Crystal, System, Theory, Remark, Result
wurtzite Al0.83Sc0.17N doped with 16.7% Gd on the cation sites, "stress-free, one quasi-random Al32Sc8Gd8N48 cell, single domain", GGA-PBEsol, the same calculation in r2SCAN+rVV10 missed its lab check, "piezoelectric charge coefficient (d33) 19.5 pm/V; piezoelectric charge coefficient (d31) -7.8 pm/V; piezoelectric charge coefficient (d15) -4.5 pm/V; piezoelectric strain coefficient d33,f of a laterally clamped film, along c 10.46 pm/V"
a-Al2O3 with an OH site density of 7.2 sites/nm², "reaction OH* + OctSH → C8H17S* + H2O (OctSH = 1-octanethiol), 2.22 nm² cell", rev-vdW-DF2//r2SCAN+rVV10, not checked against measurements; one patch of a glass that a learned potential made; the slab has a lower form, "reaction energy to the adsorbed products, relative to the separated reactants -0.32 eV; reaction energy to the fully separated products, referenced to the separated reactants 0.03 eV; reaction energy including product desorption, relative to the separated reactants, with the surface annealed -0.12 eV; energy cost of desorbing the volatile by-product 0.35 eV"